Within PBEsol, Mn3Ni (space group Pm-3m) (remark: doubtful) is found to have a lowest zone-centre optic mode frequency (negative when imaginary) of 57.85 cm-1.
Within PET-OMAD-S (machine-learned potential), tetragonal InRuSc$_2$ (space group No. 123) is found to have a lowest zone-centre optic mode frequency (negative when imaginary) of 112.3 cm-1.
Within PBEsol, trigonal MgSr$_2$BaSi$_2$O$_8$ (space group No. 164) is found to have a lowest zone-centre optic mode frequency (negative when imaginary) of 60.22 cm-1.
Al5As3O3 (space group Pmm2) was studied in PBEsol, where its lowest zone-centre optic mode frequency (negative when imaginary) equals 66.62 cm-1.
Within PBEsol, tetragonal RuNbTa$_2$ (space group No. 123) (-2.25% (100) biaxial strain, out-of-plane dimension fixed) is found to have a lowest zone-centre optic mode frequency (negative when imaginary) of 130.6 cm-1.
Within rigid-ion Morse (force field), monoclinic SnTi$_2$Ca$_2$SiO$_{10}$ (space group No. 5) is found to have a lowest zone-centre optic mode frequency (negative when imaginary) of -46.28 cm-1.
Within PET-OMAD-S (machine-learned potential), Pb3Zn2S5 (space group R-3m) is found to have a lowest zone-centre optic mode frequency (negative when imaginary) of 34.23 cm-1.
Within r2SCAN, triclinic In$_2$P$_2$S$_2$Te$_5$Se (space group No. 1) (-0.5% uniaxial deformation along [010]) is found to have a lowest zone-centre optic mode frequency (negative when imaginary) of 29.84 cm-1.